First-principles data

Formula	Space group	Case	Functional	Result	experiment
TaNbN	P31m, trigonal	O substituting for N (site 1 of 2), 1 in 9	r²SCAN	cell parameter a 5.296 angstrom; lattice parameter c 4.973 angstrom; ⟨d⟩ from the doped site to its 6 NNs 2.198 angstrom; per-atom volume change ΔV/V_0 0.170 %	-
WMoO6	P4mm, tetragonal	F substituting for O (next to 1 W), 1 in 24	GGA-PBE	cell parameter a 5.315 angstrom; per-atom volume change ΔV/V_0 0.085 %	-
C15 ZrMo2	-	-	r²SCAN	cell parameter a 7.596 angstrom	a = 7.598 Å (Laves)
HfSn3S8	R-3m	Cl substituting for S (next to 1 Hf and 2 Sn), 12.5% Cl	GGA-PBE	cell parameter a 7.420 angstrom; lattice parameter c 18.51 angstrom; ⟨d⟩ from the doped site to its 3 NNs 2.817 angstrom; per-atom volume change ΔV/V_0 3.417 %	-
Cr3Si-type Mo3Al	-	-	GGA-PBE	cell parameter a 4.969 angstrom	a = 4.95 Å (A15)
Sn4S5Se3	R3m, rhombohedral	-	GGA-PBE	cell parameter a 7.571 angstrom; lattice parameter c 18.75 angstrom; density ρ 4.667 g/cm^3; avg. NN distance r_NN 2.639 angstrom; Se–neighbour distance averaged over the 3 closest atoms 2.737 angstrom	-
AgCuAl	P3m1, trigonal	-	GGA-PBEsol	cell parameter a 2.812 angstrom; lattice parameter c 6.394 angstrom; density ρ 7.524 g/cm^3; avg. NN distance r_NN 2.602 angstrom; closest atom–atom distance 2.542 angstrom	-
CaSiGe	R3m, rhombohedral	Sb substituting for Ge, 12.5% Sb	r²SCAN	cell parameter a 3.917 angstrom; lattice parameter c 15.93 angstrom; ⟨d⟩ from the doped site to its 3 NNs 2.646 angstrom; per-atom volume change ΔV/V_0 1.600 %	-
Sn3SeTe2	P-3m1, trigonal	-	GGA-PBEsol	cell parameter a 4.373 angstrom; lattice parameter c 10.66 angstrom	-
Cd4HgTe5	Imm2, orthorhombic	-	r²SCAN	cell parameter a 4.644 angstrom; lattice parameter b 23.20 angstrom; lattice parameter c 6.557 angstrom; density ρ 6.057 g/cm^3; avg. NN distance r_NN 2.840 angstrom; Te–neighbour distance averaged over the 4 closest atoms 2.841 angstrom	-
InAlO3	R3c, rhombohedral	Ge substituting for In, 1 in 8	LDA	cell parameter a 5.091 angstrom; lattice parameter c 13.20 angstrom; ⟨d⟩ from the doped site to its 6 NNs 2.067 angstrom; per-atom volume change ΔV/V_0 -0.276 %	-
CuPt-ordered Ga2AsSb	-	P substituting for As, 1 in 7	r²SCAN	cell parameter a 4.166 angstrom; lattice parameter c 20.43 angstrom; ⟨d⟩ from the doped site to its 4 NNs 2.434 angstrom; per-atom volume change ΔV/V_0 -0.794 %	-